[r²SCAN+rVV10] free-standing (001) slab of polar orthorhombic (Pca21) HfO2 with 6 cation layers, P along c, adsorption of 1 NH2⁻ on the P+ surface and 1 H⁺ on the P− surface per 26 Å² (remark: not checked against measurements): σ_surf along the 5.01 Å cell vector (tension-positive convention) = 1.68 N/m, surface stress f⊥ (perpendicular to the 5.01 Å cell edge, positive for tension) = -0.92 N/m, unsigned shear surface stress along the cell's 5.01 Å side = 2.54 N/m